First-principles data

At the harmonic transition-state theory on r2SCAN+rVV10//rev-vdW-DF2 level, the reaction cyclo[C(CH2CH3)(O)CHCHCHCHCH]* + O* → cyclo[C(CH2CH3)(O)CHCCHCHCH]* + OH* on Ru(0001) (remark: the same calculation in rev-vdW-DF2 missed its lab check on barriers) shows a log10 of the forward rate constant in s⁻¹ (200 °C, per site at unit coverages) of -4.8, a log10 of the forward rate constant in s⁻¹ (300 °C, per site at unit coverages) of -1.6, a log10 of the forward rate constant in s⁻¹ (400 °C, per site at unit coverages) of 0.6 and a log10 of the backward rate constant in s⁻¹ (300 °C, per site at unit coverages) of 6.9.
According to harmonic transition-state theory on r2SCAN+rVV10//rev-vdW-DF2, the elementary step NHN* + * → NH* + N* on Mo(110) (remark: the same calculation in rev-vdW-DF2 missed its lab check on barriers) has a log10 of the forward rate constant in s⁻¹ (200 °C) of 9.8, a log10 of the forward rate constant in s⁻¹ (300 °C) of 10.5, a log10 of the forward rate constant in s⁻¹ (400 °C) of 10.9 and a log10 of the backward rate constant in s⁻¹ (300 °C, per site at unit coverages) of -10.3.
According to harmonic transition-state theory on RPBE//rev-vdW-DF2, O–H bond scission in adsorbed OH on Ir(111) with an O precoverage of 9.7 × 10^14 cm⁻² (supercell area of 1.03 nm²) (remark: the layer rearranges into a higher form than its reference, and a lower one may exist; the barrier may be too high, as the path starts above the reactants' lowest state; the search may have missed a lower arrangement of the layer) has a log10 of the forward rate constant in s⁻¹ (200 °C) of -6.1, a log10 of the forward rate constant in s⁻¹ (300 °C) of -2.9, a log10 of the forward rate constant in s⁻¹ (400 °C) of -0.7 and a log10 of the backward rate constant in s⁻¹ (300 °C, per site at unit coverages) of 7.1.
At the harmonic transition-state theory on RPBE//rev-vdW-DF2 level, the H-elimination step cyclo[CH2CH2CH2CH2CH2]* → cyclo[CH2CH2CH2CH2CH]* + H* on an Rh(111) slab (remark: the reactant is unbound in this method, so this means little) shows a log10 of the forward rate constant in s⁻¹ (200 °C) of 5.4, a log10 of the forward rate constant in s⁻¹ (300 °C) of 6.6 and a log10 of the forward rate constant in s⁻¹ (400 °C) of 7.5.